Computed values

Compound & Space group & Case & Theory & Remark & Result \\
\hline
Sr$_{2}$Pb$_{4}$TeSe$_{5}$ & C2 & - & GLLB-SC & - & harmonic average of the effective mass of holes over crystal directions 0.279 m₀ \\
BaSr$_{2}$Si$_{3}$O$_{9}$ & R3m & - & TASK & - & harmonic average of the effective mass of holes over crystal directions 1.649 m₀ \\
Ga$_{2}$Se$_{5}$ & C2/m & - & r2SCAN+D3(BJ) & - & harmonic average of the effective mass of holes over crystal directions 0.732 m₀; G$_{H}$ 15.55 GPa; Hill Young's modulus E$_{H}$ 38.01 GPa \\
SnZn$_{3}$S$_{4}$ & P$\bar{4}$3m & - & r2SCAN+rVV10 & - & harmonic average of the effective mass of holes over crystal directions 0.793 m₀ \\
HgVO3 & P-1 & sheet, 1 layer & EV93 & - & harmonic average of the effective mass of holes over crystal directions 2.589 m₀ \\
Na$_{2}$LiCa$_{6}$N$_{3}$Se$_{3}$ & C2/m & - & AK13 & - & harmonic average of the effective mass of holes over crystal directions 0.684 m₀ \\
AgNCO & P2$_{1}$/m & - & rVV10 & - & harmonic average of the effective mass of holes over crystal directions 1.622 m₀ \\
LiAgGa$_{2}$S$_{4}$ & I$\bar{4}$ & - & r2SCAN & doubtful & harmonic average of the effective mass of holes over crystal directions 1.795 m₀ \\
Zn$_{2}$C$_{2}$P$_{3}$N & Cc & - & r2SCAN & - & harmonic average of the effective mass of holes over crystal directions 0.840 m₀; alloy formation enthalpy from the I$\bar{4}$2d parent compounds ZnCN$_{2}$ and ZnCP$_{2}$ 16.69 meV atom⁻¹ \\
LuBiO$_{3}$ & Pnma & - & r2SCAN+D3(BJ) & - & harmonic average of the effective mass of holes over crystal directions 1.571 m₀ \\
Fr$_{2}$TlAlF$_{6}$ & Fm$\bar{3}$m & - & PBEsol & - & harmonic average of the effective mass of holes over crystal directions 3.633 m₀; G$_{H}$ 15.66 GPa; Hill Young's modulus E$_{H}$ 41.69 GPa; second-order elastic constant C$_{11}$ 67.79 GPa; second-order elastic constant C$_{12}$ 27.72 GPa \\
AuGaSe$_{2}$ & P4$_{2}$/m & - & r2SCAN & - & harmonic average of the effective mass of holes over crystal directions 0.755 m₀ \\
Ca$_{4}$N$_{2}$BrI & R$\bar{3}$m & - & rev-vdW-DF2 & - & harmonic average of the effective mass of holes over crystal directions 0.586 m₀ \\
Ge$_{3}$As$_{2}$P & C2/m & - & TASK & - & harmonic average of the effective mass of holes over crystal directions 0.355 m₀ \\
Mg$_{2}$Hg$_{2}$Se$_{3}$S & Pm & - & PBEsol & doubtful & harmonic average of the effective mass of holes over crystal directions 0.572 m₀ \\
Be4SbAsN6 & Cm & - & r2SCAN & - & harmonic average of the effective mass of holes over crystal directions 0.703 m₀; G$_{H}$ 138.3 GPa; Hill Young's modulus E$_{H}$ 332.8 GPa; alloy formation enthalpy from the Cmc21 parent compounds Be$_{2}$SbN$_{3}$ and Be$_{2}$AsN$_{3}$ 8.866 meV atom⁻¹; Poisson's ratio (Hill) 0.203; longitudinal sound velocity v$_{l}$ (polycrystalline) 8.813 km/s \\
SnPb3F12 & P4/mmm & - & PBEsol & - & harmonic average of the effective mass of holes over crystal directions 0.832 m₀; alloy formation enthalpy from the Fm$\bar{3}$m parent compounds SnF$_{3}$ and PbF$_{3}$ -100.5 meV atom⁻¹ \\
Tl5Cl3Br2 & C2/m & - & LDA & - & harmonic average of the effective mass of holes over crystal directions 0.551 m₀ \\
MgZnSi$_{2}$Sb$_{2}$As$_{2}$ & C2 & - & PBEsol+U & - & harmonic average of the effective mass of holes over crystal directions 0.152 m₀; G$_{H}$ 27.85 GPa; Hill Young's modulus E$_{H}$ 71.96 GPa; frequency of the highest optical mode at Γ in the computed cell 361.0 cm^-1; alloy formation enthalpy from the I212121 parent compounds MgSiSbAs and ZnSiSbAs 11.65 meV atom⁻¹; Poisson's ratio (Hill) 0.292 \\
BaSrZr2As4O16 & C2/m & - & r2SCAN & doubtful & harmonic average of the effective mass of holes over crystal directions 4.132 m₀ \\
InTiF$_{5}$ & Imm2 & - & PBEsol & - & harmonic average of the effective mass of holes over crystal directions 0.896 m₀; G$_{H}$ 6.22 GPa; Hill Young's modulus E$_{H}$ 17.45 GPa; Poisson's ratio (Hill) 0.402; longitudinal sound velocity v$_{l}$ (polycrystalline) 3.432 km/s \\
MgLi$_{2}$SiSe$_{2}$S$_{2}$ & C2 & - & LDA & - & harmonic average of the effective mass of holes over crystal directions 1.305 m₀; alloy formation enthalpy from the I$\bar{4}$2m parent compounds MgLi$_{2}$SiS$_{4}$ and MgLi$_{2}$SiSe$_{4}$ 1.555 meV atom⁻¹ \\
ScInS2 & R-3m & - & PBEsol & doubtful: the gap is so narrow that the bands may be inverted & harmonic average of the effective mass of holes over crystal directions 0.248 m₀ \\
Mn$_{2}$GeBr$_{6}$ & C2/m & atomically thin sheet, layer number N = 1 & HSE06 & - & harmonic average of the effective mass of holes over crystal directions 1.121 m₀; highest spin magnetic moment among all atomic sites 4.658 μ_B \\